According to HSEsol, the point defect Zn(Al) in sapphire (Al2O3) (lowest-energy configuration for each charge state) (remark: the supercell may bias an open shell's anisotropy; not checked against measurements) has a ∂E^f/∂ε_biax, (001) plane, tensile ε > 0, q = +1, E_F = VBM of -23 meV/% and a dE^f/dε under [100] uniaxial tension, charge state +1, E_F = E_V of -8 meV/%.
At the harmonic transition-state theory on r2SCAN+rVV10//rev-vdW-DF2 level, the dissociation of adsorbed SiCl3 into adsorbed SiCl2 and Cl on Si/Ti-terminated C54 TiSi2(131) (a < b < c setting) (remark: the same calculation in rev-vdW-DF2 missed its lab check on barriers) shows a log10(k_f/s⁻¹) at 200 °C of 11.7, a log10(k_f/s⁻¹) at 300 °C of 11.9, a log10(k_f/s⁻¹) at 400 °C of 12.1 and a log10 of the reverse rate constant in s⁻¹ at 300 °C, per site at unit coverages of -0.2.
According to r2SCAN, Pt-Al divacancy in PtAl2 [Fm-3m] (remark: this method missed its lab check on diffusion in compounds) has a diffusion barrier of 1.21 eV and an activation energy for diffusion (formation + migration), stoichiometric crystal at 300 °C of 4.71 eV.
At the rev-vdW-DF2//r2SCAN+rVV10 level, a full inhibitor layer of phenylphosphonic acid (bound by PhPO3H2 → PC6H6O3* + ½ H2) on bare Ru(0001) (1.57 nm² cell, 1.9 molecules per nm²) (remark: r2SCAN+rVV10 missed its lab check on layers' densities and losses) shows a layer-averaged reaction energy per molecule of -3.86 eV and a ΔE_r of re-attaching the weakest-held molecule of -3.80 eV.
According to HSE06, the point defect Ba(Hf) in baddeleyite-type HfO2 (M_tot = 1 μ_B at q = -1, M_tot = 0 μ_B at q = -2) (remark: one charge is never the lowest (negative U)) has an offset ΔQ of the potential energy curve minima for charge states -1 and -2 of 4.78 amu^½ Å and a largest atomic displacement between the -1 and -2 charge states of 0.29 Å.
At the HSE06 + transition-state theory with r2SCAN prefactors level, an O vacancy holding two H in amorphous Ga-Zn oxide (Ga:Zn = 1:5) (mean of the values at the individual sites) (remark: a learned potential made the glass; not checked against measurements) shows a common logarithm of the lowest-barrier rate per second for two H on metal sites combining into H2, q = 0, 100 °C of -10.7, a common logarithm of the lowest-barrier rate per second for two H on metal sites combining into H2, q = 0, 250 °C of -3.7 and a common logarithm of the lowest-barrier rate per second for two H on metal sites combining into H2, q = 0, 400 °C of 0.2.
At the optB88-vdW//rev-vdW-DF2 level, CF3C(O)2CHC(CF3)O* → CHC(CF3)O* + CF3C(O)O* on Rh(111) (remark: the same calculation in rev-vdW-DF2 missed its lab check) shows an activation energy (E_a) relative to the adsorbed reactant state of 0.33 eV.
According to rev-vdW-DF2//r2SCAN+rVV10, the reaction C4H9S* → C4H8 + S* + H* at a full inhibitor layer of butanethiol (bound by BuSH + OH* → C4H9S* + H2O; 5.2 per nm²) on amorphous InGaZnO4 film surface with an areal OH density of 6.9/nm² (surface cell area 1.16 nm²) (remark: r2SCAN+rVV10 missed its lab check on layers' densities and losses; one patch of a glass that a learned potential made; other bonds change too; the slab has a lower form) has an activation energy E_a of 1.92 eV, an energy change of reaction, with the products still adsorbed of 0.34 eV, an energy of reaction to the separated products of 0.64 eV and an energy required to desorb the gaseous product of 0.30 eV.